Calculated properties

Q: What does r²SCAN give for HgCu2SiSTe2Se [#8] (applied [001]–[010] shear of +3.6%)?
A: The elastic strain energy is 2.671 meV atom⁻¹ and the shearing stress (τ) is 0.971 GPa.

Task: estimate the GGA-PBEsol result for GaAl2NP2 [P3m1] (+1% biaxial strain in the (0001) plane, other dimensions held).
Answer: elastic strain energy 2.379 meV atom⁻¹ and mean biaxial stress (tension positive) 2.277 GPa

Task: estimate the r²SCAN result for SnAg2MgSe4 [#121] (+1% (100) biaxial strain, out-of-plane dimension fixed).
Answer: elastic strain energy 1.739 meV atom⁻¹ and mean biaxial stress (tension positive) 0.993 GPa

Task: estimate the optB88-vdW result for ZrTiTe4 [P2/m] (-3% uniaxial strain along [001], other dimensions held).
Answer: elastic strain energy 7.036 meV atom⁻¹ and applied uniaxial stress (σ > 0 for tension) -2.592 GPa